Computed values

formula  symmetry  system  method  result
MgZrO3  R-3  (0001) surface, 9.4 Å film  DFT-LDA  ionization energy 5.73 eV
CaNiSi<sub>2</sub>  -  thin film exposing the (11-20) face, thickness ≈ 8 Å, indices referred to the ordered cell, La substituted for the outermost Ca  SG4  work function 3.51 eV
W2S3Te  C2/m  sheet, 1 layer  HSE06+D3(BJ)  calculated band gap 2.08 eV
Y<sub>4</sub>NbN<sub>5</sub>  #79  (110) facet, 10.6 Å thick  HSE06 hybrid DFT  work function 2.18 eV
rhombohedral bismuth ferrite  #161  substitutional Sc on the Fe site, 1-in-8 replacement  HSE06 hybrid DFT  calculated widest gap near the Fermi level 3.490 eV; calculated gap between filled and empty levels 3.490 eV; net spin moment of the cell 5 μB; largest spin moment on one atom 4.080 μB
ScAl2  P6/mmm  (11-20) surface, 11.1 Å film  r2SCAN meta-GGA  work function 4.32 eV
KZnSb  #194  (11-20) facet, 9.0 Å thick  r2SCAN meta-GGA  electron affinity 2.50 eV
Ga8P3As4Sb  Pm  Sn substituting for As (site 2 of 4), 1 in 8  DFT (PBEsol)  substitution energy 1.43 eV